First-principles data

At the WC level, ScBiAl2O6 (scandium bismuth aluminum oxide) (R3, #146) (remark: doubtful: it includes the strain energy of another functional's geometry) shows a BiAlO3–ScAlO3 mixing energy (R3c endmembers as reference) of 39.45 meV atom⁻¹.